{"formula": "MnCl2 in its bulk form", "sg": "R-3m", "case": "etch reaction MnCl2(s) + 2 N2H4(g) → MnCl2(N2H4)2(g)", "xc": "ωB97M-V//r2SCAN+rVV10", "remark": "only r2SCAN+rVV10 has a lab check's verdict", "overall reaction energy per removed atom [eV]": 0.09}
{"formula": "aminated m-HfO2(001) with 3.8 bridging NH2/nm² and 3.8 bridging OH/nm²", "case": "O atom (in HO2; bonded to O, and to Hf of the surface) of reacted O3 (split into HO2 (with H from the slab, on Hf) and H2NO (with NH2 from the slab, with no bond to the surface)), coverage 0.95 per nm²", "xc": "r2SCAN ΔSCF on r2SCAN+rVV10 geometries", "remark": "its lab check passed, but had no case like this; the surface is metastable, as it has a lower form; other products may be lower", "O 1s core-level binding energy (CLBE, from the surface's pre-adsorption vacuum level, aligned to one measured peak) [eV]": 536.96, "O 1s CLS relative to the substrate component [eV]": 2.25, "O 1s core-level shift excluding final-state screening, relative to the same line of the substrate [eV]": 2.03, "final-state relaxation term in BE(O 1s) − BE(substrate O 1s) [eV]": 0.22}
{"formula": "indium gallium oxide (amorphous, 1 In per 5 Ga)", "case": "Ga atom (bonded to 4 O; 3.30 Å from the defect) at an O vacancy (charge +2; the missing O was bonded to 1 In and 2 Ga; nearest metals Ga at 1.9 Å, In at 2.2 Å, Ga at 2.3 Å, Ga at 3.2 Å and Ga at 3.3 Å)", "xc": "r²SCAN", "remark": "such values missed their lab check; a learned potential made the glass", "C_Q(⁷¹Ga) [MHz]": 11.4, "EFG asymmetry parameter η": 0.53}
{"formula": "HfSiO4", "sg": "I41/amd", "case": "Y on Hf's site next to a vacancy of O, charge 0, spin 1/2, about Cs symmetry, nucleus: Y with 7 O at 2.17 to 2.36 Å, part of the defect, 3.66 Å from the atom with the most spin", "xc": "PBEsol on HSE06 geometries", "remark": "this charge is never the stable one", "net spin within the atom's Voronoi cell [electrons]": 0.068}
{"formula": "low-density a-InGaZnO4 (ρ = 4.75 g/cm³)", "case": "H atom (neighbours In at 1.76 Å (which has 3 O), In at 2.37 Å (4 O); nearest O at 2.40 and 2.79 Å) at an O vacancy holding one H (charge 0; as H on metal; the missing O was bonded to 3 In; nearest metals In at 2.2 Å, In at 2.3 Å, In at 2.4 Å, Zn at 3.2 Å and In at 3.7 Å)", "xc": "HSE06 on r2SCAN geometries", "remark": "a learned potential made the glass; it may ionize in a larger cell; this form is never the stable one in HSE06", "l = 0 component of the spin population in the atom's PAW augmentation sphere [electrons]": 0.003}
{"formula": "HfZrO4", "sg": "Pc", "case": "interstitial O, net spin 1 μB at charge +1 and 0 μB at charge 0", "xc": "DD-r2SCAN + one-dimensional multiphonon theory with HSE06 coupling", "remark": "one charge is never the lowest (negative U); the carrier changes its orbital on the way; the host also self-traps holes; from an extrapolated curve; depends on where the coupling is taken; such values missed their lab check badly, and real capture can be far faster", "hole capture cross section by direct multiphonon emission at 300 K for the defect in charge state 0 [cm²]": 6e-16}
{"formula": "ZrO2, tetragonal, S.G. P42/nmc, cation sites 3.12% Si and 3.12% Ce", "case": "stress-free, one quasi-random Zr30SiCeO64 cell", "xc": "r²SCAN", "remark": "not checked against measurements", "smallest of the three pseudocubic lattice parameters [Å]": 5.095, "intermediate pseudo-cubic cell parameter [Å]": 5.097, "largest of the three pseudocubic cell lengths [Å]": 5.229}
{"formula": "hexagonal B2Zr", "sg": "P6/mmm, #191", "case": "Sn diffusing interstitially", "xc": "optB86b-vdW on r2SCAN geometries", "remark": "not checked against measurements; a lower path may be missing", "migration barrier within the (001) plane [eV]": 3.69, "upper bound on the barrier to 3D long-range migration, E_m [eV]": 6.30, "activation energy for migration as a true interstitial, with no stop on a host atom's site [eV]": 1.97}
{"formula": "hexagonal AlCTi2", "sg": "P63/mmc, #194", "case": "Re diffusing by the vacancy mechanism, on Al's site, paired with a vacancy of Al", "xc": "PBEsol on r2SCAN geometries", "remark": "the same calculation in r2SCAN missed its lab check", "extrinsic diffusion activation energy (fixed vacancy concentration) [eV]": 0.59}
{"formula": "pristine platinum (111) substrate", "case": "C atom (in C4H10AlO; bonded to H, O and 2 C) of the adsorbed product of the step AlMe2(OiPr) → AlMe(OiPr)* + Me*, coverage 0.94 per nm²", "xc": "PBEsol ΔSCF on r2SCAN+rVV10 geometries", "remark": "not checked against measurements; the program warned about the relaxation's electronic state; the product may have lower forms", "core-level C 1s binding-energy shift (relative to C bonded to H, O and 2 C in gaseous AlMe2(OiPr), after adding the adsorbate-free surface's work function) [eV]": -0.68}
{"formula": "orthorhombic IrSi", "sg": "Pnma, #62", "case": "He diffusing interstitially, on the way He takes a site of Si and pushes that atom out, in the fastest direction, along [010], under 1 bar of He, as if the solution stayed dilute and no compound formed", "xc": "RPBE + harmonic transition-state theory on rescaled r2SCAN geometries and vibrations", "remark": "not checked against measurements; the barrier within one plane is at rougher settings; one hop wasn't confirmed by a DFT saddle, so a barrier may be higher", "base-10 logarithm of the permeability in atoms per meter per second at 100 °C": -43.9, "base-10 logarithm of the permeability in atoms per meter per second at 400 °C": -17.2, "base-10 logarithm of the permeability in atoms per meter per second at 800 °C": -4.7}
{"formula": "4H-CSi", "case": "Si vacancy defect complexed with interstitial O, on the quasi-cubic site of Si, net spin 1 μB at charge -1 and 0 μB at charge -2, in a metastable form at charge -1", "xc": "r2SCAN + one-dimensional multiphonon theory with HSE06 coupling", "remark": "the same atoms are lower as another defect; such values missed their lab check badly, and real capture can be far faster", "direct non-radiative multiphonon capture cross-section for electrons at 300 K, defect initially in charge state -1 [cm²]": 5.2e-17}
{"formula": "β-Si3N4(0001) passivated by 6.0 NH2 and 6.0 NH per nm²", "case": "etch step (*N)SiF3 + HF(g) + HF(g) → *NH + HF(g) + SiF4(g) (HF breaking the last Si-N back bond, with a second HF as the proton's relay; once the site has reacted with 2 HF; the site also has a dative bond), 1.50 nm² cell", "xc": "r2SCAN+rVV10", "remark": "not checked against measurements; the reference surface relaxed to a lower form", "energy of reaction between the separated reactants and the separated products [eV]": -0.62, "reaction energy to the adsorbed products, referenced to the separated reactants, excluding desorption [eV]": -2.08, "energy change on desorption of both gaseous products [eV]": 1.46}
{"formula": "substrate-free graphene", "case": "one impact of a neutral 25 eV Ne atom, incident along the normal, aimed at a point 0.1 Å from the highest C atom, on a line that passes 0.10 Å from C at the top and 1.36 Å from C at the top, slab at 0 K, depths below the host's highest atom, negative above it", "xc": "r2SCAN molecular dynamics", "remark": "one trajectory, not a mean", "ΔPE at 51.8 fs [eV]": 12.31, "ΔPE at 92 fs [eV]": 11.02}
{"formula": "pristine (100) facet of Cu", "case": "ordered monolayer of the alkyne C8H6 (R-C≡CH → RCC* + ½ H2, R = phenyl), 3.94 molecules per nm², 2 per cell", "xc": "rev-vdW-DF2", "remark": "not checked against measurements", "per-molecule reaction energy ΔE_r (from the uncoated surface and gaseous reactant, ΔE_r < 0 favorable) [eV]": -1.43, "grafting energy per unit area from the vapour onto the ungrafted surface (negative = favourable) [eV/nm²]": -5.6, "work function of the bare surface [eV]": 4.84}
{"formula": "single Mo adatom at a triangular-microfacet step edge (B step) on the (111) face of Pd", "xc": "RPBE", "remark": "the same calculation in r2SCAN+rVV10 missed its lab check on metal adatoms; the adatom is metastable, as it's lower once it enters or rearranges the surface; functionals disagree on its spin; the slab's magnetism may be an artefact", "adsorption energy of the adatom attached to the step from the lower terrace, free-atom reference (negative = bound) [eV]": -4.450}
{"formula": "R3m-phase InGaZnO4 doped on the Zn site at P/(P + Zn) = 11.1 at.% (1.4×10²¹ P atoms/cm³)", "case": "crystal with Ga and Zn in separate layers, periodic array of neutral dopants, at the undoped r2SCAN lattice, site symmetry m, no spin-orbit coupling", "xc": "r²SCAN", "remark": "the same calculation in HSE06 missed its lab check; the host is distorted throughout the cell; another form is close in energy, and other methods may prefer it", "computed Δ(E_C − E_V) of the pristine host with the same density n of jellium-compensated electrons [eV]": -0.002, "optical band gap widening (undoped host, same electron concentration, jellium background) [eV]": 1.355, "electron optical effective mass (undoped host, same electron concentration, jellium background) [m_0]": 0.465, "unscreened plasma energy ħω_p of the undoped host at the same electron density in jellium [eV]": 2.01}
{"formula": "a single Rh adatom on Ag(111)", "xc": "RPBE", "remark": "the same calculation in r2SCAN+rVV10 missed its lab check on barriers", "hopping barrier along the easiest diffusion direction [eV]": 0.032}
{"formula": "cubic BN", "sg": "F-43m, #216", "case": "Cr dopant on a B site, charge -2, spin 5/2, about Td symmetry, nucleus: B with 4 N at 1.55 to 1.57 Å, 3.61 Å from the atom with the most spin, mean of 6 alike", "xc": "HSE", "remark": "in a test radical the isotropic part was over 25% off the all-electron value", "isotropic component of the boron-11 hyperfine interaction [MHz]": -0.11, "A_dip(¹¹B) (A∥ = A_iso + 2A_dip) [MHz]": 0.48}
{"formula": "cubic BN (F-43m) with Be at 6.25% of the B positions and a dopant density of 5.3 × 10²¹ /cm³", "case": "periodic array of neutral dopants, at the undoped r2SCAN lattice, no spin-orbit coupling", "xc": "LAK on r2SCAN geometries", "remark": "not checked against measurements", "v_doped/v_undoped (band velocity at the Fermi surface, supercell folding corrected)": 0.93, "spectral weight of the unfolded band at the Fermi surface [%]": 84, "fraction of the band's weight on beryllium at the Fermi surface [%]": 4.0, "site-projected band weight at the Fermi surface (replaced atom, before doping) [%]": 1.1}
{"formula": "thermal ALD of NiAl on Al-terminated NiAl(100) from NiCp(NO), then AlH3(N(CH3)3)", "case": "doses: 10 Pa for 2 s then 100 Pa for 10 s, with 5 s purges", "xc": "a mean-field microkinetic model on rev-vdW-DF2 (worse than guessing on published processes)", "remark": "this model missed its lab check; growth from the precursor alone may be false; the precursor already loosens a ligand as it lands; the model has no sink for the precursor's carbon, so any that stays limits growth; saturation is unsure, as dense layers rebuild the surface; the cycles deposit an excess of the co-reactant's metal, with solid Al2O3 favoured", "net areal density of Al atoms added per cycle at 300 °C [atoms/nm²]": 7.3e+06, "net areal density of Ni atoms added per cycle at 300 °C [atoms/nm²]": 0.00}
{"formula": "NH3 adsorbed on CO-precovered Ir(111) with 7.8 CO per nm²", "case": "1.03 nm² cell", "xc": "rev-vdW-DF2", "remark": "this method missed its lab check on clean surfaces", "adsorption energy E_ads (negative = bound) [eV]": -0.91, "adsorption energy penalty vs. the clean surface (positive = weaker binding) [eV]": 0.39}
{"formula": "gallium zinc oxide (amorphous, 5 Ga per 1 Zn)", "case": "O atom (bonded to 2 Ga and 1 Zn; to 3 Ga without the defect; 2.69 Å from the defect) at interstitial H (charge -1; as H on metal; nearest metals Ga at 1.6 Å, Ga at 2.7 Å, Ga at 3.2 Å, Ga at 3.2 Å and Zn at 3.4 Å)", "xc": "HSE06 on r2SCAN geometries", "remark": "such values missed their lab check; a learned potential made the glass; usually not the lowest form at this charge; includes a lasting rearrangement of the glass", "nuclear quadrupole coupling constant C_Q of ¹⁷O [MHz]": 4.57}
{"formula": "Ti-O bond breaking by OH⁻(aq) in TiO2 modeled as a Ti(OH)2F-OTi(OH)3 cluster", "case": "3 further explicit waters, etchant at 1 mol/L, hydrolysis", "xc": "LC-ωPBE-D3(BJ)/SMD//B3LYP-D4", "remark": "this method missed its lab check; includes the metal's uptake of water; the metal may hold too few waters; forms with a further bridge, which can be much lower, were left out", "G_rel of the reactant complex (RC) at 25 °C, with the infinitely separated reactants set to zero [kJ/mol]": -44.2, "transition-state Gibbs energy with respect to the separated reactants (Ti–O scission, 25 °C) [kJ/mol]": -8.6}